With RPBE//rev-vdW-DF2, we obtain for WOF4(ads) → WF4(ads) + O(ads) on WSi2(112) (tetragonal, Si termination, H precoverage 7.2 nm⁻²) (slab cell with a surface area of 1.24 nm²) (remark: DFT didn't follow the whole path; it binds differently on the clean surface; the clean surface's value is doubtful) an energy of the transition state less that on the clean surface, both relative to the gas of 0.04 eV.